Computed values

Rb3LuSc2Po6 (C2/m); GGA-PBEsol (remark: doubtful: it relaxed to a cell whose proportions differ from the given one's by over 8%); relative permittivity ε_r (electronic contribution, averaged over directions): 9.471; direction-averaged n(0): 3.078
Rb2KNaCu2As2 (Pm); GGA-PBEsol (remark: doubtful); relative permittivity ε_r (electronic contribution, averaged over directions): 7.454; direction-averaged n(0): 2.730
Ba3La3As2PSe3 (Cm, monoclinic); GGA-PBEsol (remark: doubtful); relative permittivity ε_r (electronic contribution, averaged over directions): 9.947; direction-averaged n(0): 3.154
AlGa2B3N6 (P31m, trigonal); GGA-PBEsol; relative permittivity ε_r (electronic contribution, averaged over directions): 5.292; direction-averaged n(0): 2.300; birefringence (n_e − n_o): 0.057
ordered K0.25Li1.75O (P-43m, cubic); GGA-PBEsol; relative permittivity ε_r (electronic contribution, averaged over directions): 3.148; direction-averaged n(0): 1.774; birefringence (n_e − n_o): 0.000
AuGaSe2 (P42/m, tetragonal); EV93; relative permittivity ε_r (electronic contribution, averaged over directions): 4.399; direction-averaged n(0): 2.097; birefringence (n_e − n_o): 0.104
CaZnSiGeN4 (I-4, tetragonal); GGA-PBEsol; relative permittivity ε_r (electronic contribution, averaged over directions): 5.638; direction-averaged n(0): 2.374; birefringence (n_e − n_o): -0.028
ordered In0.5Ga0.5F3 (R-3, rhombohedral); GAM; relative permittivity ε_r (electronic contribution, averaged over directions): 2.237; direction-averaged n(0): 1.496; birefringence (n_e − n_o): 0.011
Mg4Zn2S4TeSe (Cm, monoclinic); GGA-PBEsol; relative permittivity ε_r (electronic contribution, averaged over directions): 5.194; direction-averaged n(0): 2.279
Sr2MgV2O8 (R-3m, rhombohedral); GGA-PBEsol; relative permittivity ε_r (electronic contribution, averaged over directions): 3.984; direction-averaged n(0): 1.996; birefringence (n_e − n_o): 0.017
K3RbLi4Te4 (I4mm); GGA-PBEsol; relative permittivity ε_r (electronic contribution, averaged over directions): 4.590; direction-averaged n(0): 2.142; birefringence (n_e − n_o): -0.082
AlGaSiO5 (Cmc21, orthorhombic); r²SCAN; relative permittivity ε_r (electronic contribution, averaged over directions): 3.206; direction-averaged n(0): 1.790
ordered AcOBr0.75Cl0.25 (I4mm, tetragonal); r²SCAN; relative permittivity ε_r (electronic contribution, averaged over directions): 3.984; direction-averaged n(0): 1.996; birefringence (n_e − n_o): -0.038
ordered GaP0.2As0.8 (Imm2, orthorhombic); GGA-PBEsol (remark: doubtful); relative permittivity ε_r (electronic contribution, averaged over directions): 13.78; direction-averaged n(0): 3.712
ordered ThPbI0.5Br5.5 (P1, triclinic); r²SCAN; relative permittivity ε_r (electronic contribution, averaged over directions): 4.026; direction-averaged n(0): 2.006
CsKMgSnS4 (I222, orthorhombic); GGA-PBEsol; relative permittivity ε_r (electronic contribution, averaged over directions): 4.535; direction-averaged n(0): 2.129